C54 TiGe2 in Fddd; AM05 (remark: doubtful: it includes the strain energy of another functional's geometry); E_f -0.5 eV/atom
Cs2ZnSnSe4 in I-42m; r2SCAN+D3(BJ)+SOC; E_f -1.0 eV/atom
TaNbInC in P6̄m2, #187; DFT-HSE06 (remark: doubtful: it includes the strain energy of another functional's geometry); E_f -0.6 eV/atom
Sr₃Ca₅Ni₂S₁₂ in R32, #155; optPBE-vdW (remark: doubtful: it includes the strain energy of another functional's geometry); E_f -1.7 eV/atom
Bi₂TaNbO₈ in P2, #3; MACE-MPA-0+D3(BJ) (machine-learned potential); E_f -2.4 eV/atom
La₃Pd₄Ga₄ in Immm, #71; PET-MAD-S 1.6 (machine-learned potential) (remark: doubtful: it relaxed to a cell whose proportions differ from the given one's by over 8%); E_f -0.9 eV/atom
MgCdSSe in Cm, #8; vdW-DF-cx (remark: doubtful: it includes the strain energy of another functional's geometry); E_f -1.0 eV/atom
Ni2AgIn in P-3m1; r2SCAN+rVV10 (remark: doubtful: it includes the strain energy of another functional's geometry); E_f 0.1 eV/atom
Si₂CGe in C2/m, #12; DFT (LDA) (remark: doubtful: it includes the strain energy of another functional's geometry); E_f 0.4 eV/atom
Ti₄Mn₄Co₄SnGe₃ in P4̄3m, #215; MACE-MPA-0 (machine-learned potential); E_f -0.4 eV/atom
Ti2Ta2Co3RuAl8 in Fmm2; PET-OMat-S (machine-learned potential); E_f -0.3 eV/atom
CdGa₄Bi₄S in R3m, #160; DFT-r2SCAN; E_f -0.2 eV/atom
Ga4SiGeSe2 in I-4; vdW-DF3-opt1; E_f -0.3 eV/atom
Sn₃TeSeS₂ in P1̄, #2; PET-OMat-S (machine-learned potential); E_f -0.3 eV/atom
NbV₃O₁₀ in Pm, #6; BLYP (remark: doubtful: it includes the strain energy of another functional's geometry); E_f -2.5 eV/atom
TiPt₂Cu in P4/mmm, #123; r2SCAN+SOC; E_f -0.7 eV/atom
Ni₂AuSn₄ in R3̄m, #166; BEEF-vdW (remark: doubtful: it includes the strain energy of another functional's geometry); E_f -0.2 eV/atom
Sc₂TaC₂ in C2/c, #15; DFT-PBEsol; E_f -0.7 eV/atom
Ba₂Sr₄Bi₃O₂ in I4/mmm, #139; TM (remark: doubtful: it includes the strain energy of another functional's geometry); E_f -1.6 eV/atom
TaRh in Pmma, #51; PBEsol+SOC; E_f -0.5 eV/atom
FePd₄CoPt₃ in Cm, #8; MACE-MPA-0 (machine-learned potential); E_f -0.1 eV/atom
Ba₂Sr₂HfSnS₈ in Pm, #6; DFT-PBEsol; E_f -1.7 eV/atom
La6SbBi5 in C2/m; DFT-HSE06 (remark: doubtful: it includes the strain energy of another functional's geometry); E_f -1.3 eV/atom
Ce₃SnS₈ in Pm3̄m, #221; DFT-r2SCAN; E_f -1.5 eV/atom
Li₃Ca₃Zn₅Sn in Imm2, #44; DFT-PBEsol; E_f -0.2 eV/atom
Ni3CuAl2 in Cmmm; MS-B86bl (remark: doubtful: it includes the strain energy of another functional's geometry); E_f -0.5 eV/atom
Zr₂Se₃Te in Cc, #9, atomically thin sheet, 1 ML; DFT (LDA) (remark: doubtful: it includes the strain energy of another functional's geometry); E_f -1.2 eV/atom
SrCaNi₄Sn₂ in P6̄m2, #187; TM (remark: doubtful: it includes the strain energy of another functional's geometry); E_f -0.3 eV/atom
SrAgP in P63/mmc; DFT-r2SCAN; E_f -0.9 eV/atom
Pt₂PdNi₅ in R3m, #160; AM05 (remark: doubtful: it includes the strain energy of another functional's geometry); E_f 0.0 eV/atom
ZnInPO in Pmc21; DFT-r2SCAN; E_f -0.9 eV/atom
FeAs4 in C2/m; SevenNet-l3i5 (machine-learned potential); E_f -0.1 eV/atom